Computed values

| Crystal | Space group | System | Method | Remark | Density of states within about 0.4 eV of the Fermi energy [states/eV per atom] |
|---|---|---|---|---|---|
| rock-salt GaP | Fm-3m | - | DFT (LDA) | doubtful | 0.491 |
| W3Mo5N8 | P-6m2 | S substituting for N (site 4 of 4), 12.5% S | DFT (PBEsol) | - | 0.479 |
| hexagonal CuAl | P-6m2, hexagonal | Si on the Al site, 1 in 18 | DFT (PBE) | doubtful | 0.263 |
| hexagonal Ru2B3 | P63/mmc, hexagonal | neutral B vacancy (3-fold site), 40-atom cell | DFT (PBE) | - | 0.250 |